DFT results

Calculations on Y2Pd2Pb (P4/mbm) (+1% uniaxial strain along [001], other dimensions held) with r2SCAN meta-GGA (remark: doubtful) yield a density of states within about 0.2 eV of the Fermi energy of 0.497 states/eV per atom. Calculations on cubic TiV2 (No. 227) with r2SCAN meta-GGA yield a density of states within about 0.2 eV of the Fermi energy of 2.714 states/eV per atom. Calculations on trigonal zirconium ditelluride (ZrTe2) (No. 164) (+3% (0001) biaxial strain, out-of-plane dimension fixed) with r2SCAN meta-GGA yield a density of states within about 0.2 eV of the Fermi energy of 0.207 states/eV per atom and an average Fermi velocity of 4.161 10⁵ m/s. Calculations on Pt2CoNiSi4 (Pm) with AM05 yield a density of states within about 0.2 eV of the Fermi energy of 0.286 states/eV per atom. With DFT-LDA, we obtain for V3BiSb (R-3m) a density of states within about 0.2 eV of the Fermi energy of 1.066 states/eV per atom. Calculations on rhombohedral AuNbP2 (No. 166) with PW91 yield a density of states within about 0.2 eV of the Fermi energy of 0.417 states/eV per atom and an average Fermi velocity of 3.638 10⁵ m/s. Calculations on a sheet of TaTiMo2Se8 with GGA-PBE yield a density of states within about 0.2 eV of the Fermi energy of 0.623 states/eV per atom. Calculations on hexagonal TaMoS2Te2 (No. 187) with PBE+D3(BJ) yield a density of states within about 0.2 eV of the Fermi energy of 0.584 states/eV per atom. With GGA-PBE, we obtain for rock-salt vanadium nitride a density of states within about 0.2 eV of the Fermi energy of 0.876 states/eV per atom. Calculations on CsCl-type CoHf with GGA-PBE (remark: not the ground state) yield a density of states within about 0.2 eV of the Fermi energy of 1.114 states/eV per atom, an average Fermi velocity of 4.036 10⁵ m/s and a largest local magnetic moment (spin contribution) of 0.000 μ_B. Calculations on Sr2RuNbO6 (P4/mmm) (at 1.5 GPa) with GGA-PBEsol (remark: doubtful) yield a density of states within about 0.2 eV of the Fermi energy of 0.278 states/eV per atom, a degree of spin polarisation around E_F of -3.20 % and a largest local magnetic moment (spin contribution) of 0.416 μ_B. With GGA-PBEsol, we obtain for LiNi3Cu3Ge (Amm2) a density of states within about 0.2 eV of the Fermi energy of 0.476 states/eV per atom.